Task: estimate the DFT (r2SCAN) result for Li2TeI6 (space group P-31m).
Answer: electronic permittivity by r2SCAN 6.09

Q: What does HSEsol give for CsTlSn2Te6 (space group P1)?
A: The formation energy is -0.37 eV/atom.

Task: estimate the DFT (PBE) result for VFe2As (space group I4/mmm).
Answer: density 8.27 g/cm³, cohesive energy 4.65 eV/atom and states at Fermi level 0.68 per eV per atom

Q: What does hybrid DFT (HSE06) give for RaB2O3F2 (space group P321)?
A: The calculated least direct gap is 8.36 eV, the density is 5.99 g/cm³ and the energy above competing phases is 66 meV/atom.

Q: What does DFT (r2SCAN) give for CsRbS (space group P63/mmc)?
A: The volume is 35.7 Å³/atom.

Q: What does DFT (r2SCAN) give for Li4SiO4 (space group Cmcm)?
A: The electronic permittivity by r2SCAN is 2.61.

Q: What does DFT (PBE) give for Er3Cu4Si4 (space group Immm)?
A: The volume is 16.6 Å³/atom.

Task: estimate the DFT (PBEsol) result for Mn2SiB2 (space group Cmmm).
Answer: volume 8.3 Å³/atom

Q: What does DFT (r2SCAN) give for Sr2HoNbO6 (space group I4/m) (remark: 4f moments left out)?
A: The magnetic moment is 0.00 μB/atom.

Q: What does r²SCAN+rVV10 give for BaBeSi2Te6 (space group P1)?
A: The formation energy is -0.56 eV/atom.

Q: What does DFT (PBE) give for Ta3Rh4Sn (space group P4/mmm)?
A: The formation energy is -0.45 eV/atom.

Q: What does DFT (r2SCAN) give for Na2GdO2(O2) (space group Pmmm) (remark: the magnetic order is undecided)?
A: The magnetic moment is 0.86 μB/atom.